DFT results

* zinc-blende SiGe (F-43m, No. 216), C_i, an ordered alloy, charge +1, spin 1/2, about C2v symmetry, nucleus: Ge with 1 C at 1.88 Å and 2 Si at 2.33 Å, 1.88 Å from the atom with the most spin: HSE (remark: sensitive to the k-mesh) N↑ − N↓ in the atom's Voronoi cell -0.002 electrons, PAW-sphere s spin population of the atom -0.004 electrons, l = 1 component of the spin population in the atom's PAW sphere -0.014 electrons, d-orbital spin population in the atom's PAW sphere 0.014 electrons
* an isolated pair of neutral B and As atoms, lowest electronic state found, relative to the separate atoms: scalar-relativistic LDA (remark: not checked against measurements) interaction energy at a separation of 0.8 Å 71.46 eV, interaction energy at a separation of 0.9 Å 44.65 eV, interaction energy at a separation of 1 Å 27.34 eV, interaction energy at a separation of 1.1 Å 15.67 eV, interaction energy at a separation of 1.2 Å 7.827 eV, interaction energy at a separation of 1.3 Å 2.695 eV
* wurtzite aluminum nitride (P6_3mc, No. 186), H_i, q = +1, n_def = 1 × 10²⁰ cm⁻³, no scattering by free carriers: r2SCAN + T-matrix and Boltzmann transport (remark: this method missed its lab check on dopants that give free carriers; the defect's scattering is probably a little low; rough, as an atom is too loosely held to be harmonic) ⟨τ_ph-def⁻¹⟩ at 2 THz (IFC perturbation only) 5.7 ns⁻¹, ⟨τ_ph-def⁻¹⟩ at 3 THz (IFC perturbation only) 74 ns⁻¹, ⟨τ_ph-def⁻¹⟩ at 4 THz (IFC perturbation only) 380 ns⁻¹, ⟨τ_ph-def⁻¹⟩ at 6 THz (IFC perturbation only) 98 ns⁻¹, ⟨τ_ph-def⁻¹⟩ at 8 THz (IFC perturbation only) 100 ns⁻¹, ⟨τ_ph-def⁻¹⟩ at 12 THz (IFC perturbation only) 130 ns⁻¹
* polar orthorhombic (Pca21) HfO2 with Ce on 18.8% of the cation sites, stress-free, one quasi-random Hf26Ce6O64 cell, uniform polarization reversal with oxygen crossing the cation planes, through Pbcm: r2SCAN+rVV10 transition-state cell volume normalised by the number of cation sites 33.91 Å^3, calculated band gap E_g (at the transition state) 2.1 eV
* HfZrO4 (HZO) (Pc, No. 7), (La_Hf–H_i) defect complex, polar orthorhombic phase, Hf and Zr in alternate (001) planes, charge 0, C1 symmetry, local vibrational mode: the highest of 2, mainly a stretch of O-H: RPBE at r2SCAN's lattice harmonic vibrational wavenumber 3488 cm-1
* a free-standing (011) film of 8 cation layers cut from polar orthorhombic (Pca21) ZrO2, polar axis c, with 1 H2O taken up on each face per 38 Å² cell: LDA on r2SCAN+rVV10 geometries (remark: not checked against measurements; it may have no barrier to the lower form; sensitive to the arrangement of H; only metastable) electron potential energy in vacuum outside the positive polar surface minus that outside the negative one -1.77 eV
* hydrogen-transfer step NH3* + Me-amd* → NH2* + HMe-amd* over Ru(10-11), HMe-amd: N,N'-dimethylacetamidine, Me-amd: N,N'-dimethylacetamidinate: rev-vdW-DF2 (remark: the barrier may be too low, as DFT didn't follow the whole path) N-H bond length in the transition state (breaking bond) 1.35 Å, d(N–H) at the transition state for the incipient bond 1.25 Å, imaginary frequency of the transition state (magnitude, rigid slab) 1067 cm-1, net Bader charge of the adsorbate at the transition state -0.73 e, ΔE_ZPE‡ for the forward reaction -0.14 eV
* Al-terminated C15 Al2Lu(100) with a flat, clean surface, p(1×1) cell: r²SCAN (remark: not checked against measurements) fraction of electrons reflected into a different band 0.24
* imidazole adsorbed on hydroxylated monoclinic HfO2(-111), with 2.3 terminal OH and 2.3 bridging OH per nm², intact molecule, surface coverage 0.76 nm^-2: rev-vdW-DF2//r2SCAN+rVV10 (remark: not checked against measurements) adsorption energy, negative when adsorption is favourable -1.46 eV
* Σ5 (310)[001] symmetric tilt grain boundary in fcc Ag: r²SCAN largest cavity radius, center to nearest nucleus 2.33 Å
* Si-N bond breaking by aqueous N(CH3)4⁺/OH⁻ etchant in the Si nitride model cluster Si(OH)3-NH2, microsolvated by 3 additional H2O, c(preassociated etchant) = 1 mol/L, associative path: LC-ωPBE-D3(BJ)/SMD//B3LYP-D4 (remark: this method missed its lab check) ΔG(separated reactants → reactant complex) at 25 °C -7.1 kJ mol⁻¹, first transition-state free energy referenced to the reactants at infinite separation (silicon–oxygen bond formation, 25 °C) 42.9 kJ mol⁻¹, ΔG(INT1, adduct) at 25 °C relative to separated reactants 22.4 kJ mol⁻¹, TS2 free energy referenced to the free reactants (H-transfer step, T = 25 °C) 27.4 kJ mol⁻¹, Gibbs free energy of the second intermediate (adduct) relative to the separated reactants at 25 °C 2.3 kJ mol⁻¹, G_rel of the 3rd intermediate (adduct, T = 25 °C, zero at isolated reactants) -6.4 kJ mol⁻¹
* (0001)-oriented 4H-SiC with bilayer surface steps and an adlayer of H, band of the bend of SiH bonded to three C (2 modes per cell) at the reacting site before the step H* + H* → H2(g) (at an atom of a step's edge and the lower terrace's nearest (C-H and Si-H); with very narrow terraces), slab model with a cell area of 2.6 nm²: r2SCAN+rVV10 (remark: less sure, as it couples to atoms that were held) intensity-weighted average harmonic wavenumber 811 cm-1, ω_harm (D in place of H) 605 cm-1